| compound | space group | case | functional | ionization energy [eV] |
|---|---|---|---|---|
| orthorhombic Ba5P4 | Cmce | (001) slab, t_film = 4.2 Å | r2SCAN | 1.8 |
| monoclinic BeHg5Te6 | Cm | (010) slab, t_film = 6.7 Å | LDA | 5.3 |
| SrY2S3 | P-3m1 | (11-20) surface, 4.0 Å film | PBEsol | 1.9 |
| magnesium cyanamide | - | (11-20) film, ~8 Å thick, outermost Mg replaced by Cd | HSE06 | 5.6 |
| Zr2N2O | C2/m | (100) surface, 15.6 Å film | BLYP | 3.4 |
| Ba2Ca2SbBiS | I4mm | (100) surface, 5.2 Å film | mBEEF | 3.3 |
| rhombohedral ordered AlP0.2As0.2Sb0.6 | R3m | (11-20) slab, t_film = 8.4 Å | HSE12 | 5.6 |
| trigonal CaTlSbCl6 | P312 | (11-20) slab, t_film = 14.0 Å | r2SCAN | 6.8 |
| tetragonal hafnium germanate | P-42_1m | (100) slab, t_film = 6.9 Å | rSCAN | 8.0 |
| PbMn2Br6 | C2/m | sheet, 1 layer | TASK | 7.0 |
| Ca2CuFeO3S | P4/nmm | (100) surface, 5.6 Å film | HSE06 | 3.7 |
| trigonal Sr2CN2F2 | P-3m1 | (11-20) slab, t_film = 10.0 Å | HISS | 5.0 |
| Al4N2PAs | P3m1 | (11-20) surface, 3.5 Å film | r2SCAN | 5.9 |
| Na4HgP2 | R-3m | (11-20) surface, 9.9 Å film | revTPSS | 3.5 |
| monoclinic La3CuO6 | P2/m | (110) slab, t_film = 12.6 Å | LDA | 5.4 |
| monoclinic InGaAlP3 | Cc | (010) slab, t_film = 11.9 Å | PBEsol | 5.3 |